At the r2SCAN level, Ag2Se [Cmce] shows a density of 7.86 g/cm³, an energy above competing phases of 38 meV/atom, a cohesive energy of 2.85 eV/atom and a states at Fermi level of 0.02 per eV per atom. In experiments on Ag2Se (P212121), the cohesive energy is 2.91 eV per atom (heats of formation). In experiments on Ag2Se (α, orthorhombic, P212121), the density is 8.24 g/cm³ (X-ray).

At the r2SCAN level, Fe<sub>3</sub>NiLi<sub>4</sub>O<sub>8</sub> [C2, No. 5] shows a largest atomic moment of 3.76 μB, a magnetisation of 0.00 T and a lead of parallel spins over the best other order of -120 meV per magnetic atom.

According to r2SCAN, L12 Rh<sub>3</sub>Nb (non-spin-polarized) has a density of 11.54 g/cm³, a cohesive energy of 6.26 eV/atom and a states at Fermi level of 0.50 per eV per atom.

At the r2SCAN level, TiCa<sub>2</sub>S<sub>4</sub> [Cmmm, No. 65] shows a volume of 24.0 Å³ per atom.

At the r2SCAN level, PbCsF<sub>3</sub> [P2<sub>1</sub>3, No. 198] shows a calculated least direct gap of 4.53 eV.

According to r2SCAN, HgZrGeTe [P4/nmm, No. 129] has a shear modulus of 24 GPa and a Young's modulus of 57 GPa.

At the PBE level, OsYC [P4<sub>2</sub>/mmc, No. 131] shows a formation energy of -0.20 eV per atom.

At the r2SCAN level, TiSiO4 [F-43m] shows a density of 1.89 g/cm³, an energy above competing phases of 85 meV/atom and a cohesive energy of 6.54 eV/atom.

According to r²SCAN+rVV10, BaSiOS<sub>2</sub> [Ama2, No. 40] has a volume of 23.6 Å³ per atom.

According to PBE, Rh<sub>3</sub>Th<sub>2</sub>Si<sub>5</sub> [Ibam, No. 72] has a density of 8.74 g/cm³, an energy above competing phases of -46 meV/atom, a cohesive energy of 6.26 eV/atom and a states at Fermi level of 0.34 per eV per atom.

According to r2SCAN, AlSrLiAs2 [No. 26] has a density of 4.07 g/cm³, an energy above competing phases of 56 meV/atom and a cohesive energy of 3.54 eV/atom.

According to HSE06, SrSbO<sub>2</sub>I [Cmcm, No. 63] has a volume of 22.4 Å³ per atom.